First-principles data

rutile titanium dioxide, substitutional Ta impurity at the Ti site, charge 0, spin 1/2, about C2v symmetry, nucleus: Ti with 6 O at 1.92 to 2.00 Å, 3.56 Å from the atom with the most spin, mean of 2 alike; r2SCAN on HSE06 geometries (remark: hardly checked against measurements for such a metal; the defect's images may have set the spin's place; much of the isotropic part may be the PAW potential's error; the orbital term is left out, and may be large; in a test radical the isotropic part was over 25% off the all-electron value); isotropic ⁴⁷Ti hyperfine coupling a: -1.75 MHz